Simulation summary

Calculations on Be₃La₂As₂P₂ [Amm2, No. 38] with PBE (remark: doubtful: the cell and its end members may not have kept one structure) yield a mixing energy relative to Be₃La₂P₄ and Be₃La₂As₄ in the P6̄m2 structure of 0.308 meV per atom.